DFT results

| Crystal | Symmetry | System | Functional | Result |
|---|---|---|---|---|
| tetragonal CdZnO₂ | No. 123 | under uniaxial strain of +1.2% in the [001] direction | LDA | density of states within about 0.2 eV of the Fermi level 0.112 states/eV per atom |
| cubic RuV₂Ti | No. 216 | - | PBEsol | volume 13.5 Å³ per atom |
| WRu2Zn | Fm-3m | at 10 GPa | vdW-DF3-opt1 | density of states within about 0.2 eV of the Fermi level 0.156 states/eV per atom; mean Fermi velocity 5.304 10⁵ m/s |
| tetragonal Pd₃Hf₅ | No. 123 | - | PBEsol | elastic constant C33 182.9 GPa; elastic constant C44 69.71 GPa; Poisson's ratio (Hill average) 0.345; longitudinal speed of sound in a polycrystal 3.988 km/s; transverse speed of sound in a polycrystal 1.942 km/s; elastic Debye temperature 245.2 K |